With optB86b-vdW, we obtain for the (010) surface plane of Pb₃S₂Se (space group C2/c) (6.3 Å thick) a workfunction of 4.48 eV. With HSE06 hybrid DFT, we obtain for the (10-10) surface plane of HfTaN₂ (space group P-3m1) (5.2 Å thick) a workfunction of 4.21 eV. Calculations on a two-dimensional structure of ZrTi₃Te₈ (space group R-3m) (1-layer slab) with rVV10 yield a workfunction of 5.00 eV. With r2SCAN meta-GGA, we obtain for a slab cut parallel to the (110) plane of RuNi₂Cu₂Al₅ (about 8 Å thick, orientation given in the ordered crystal's axes, with indium in place of the outermost aluminum) a workfunction of 4.20 eV.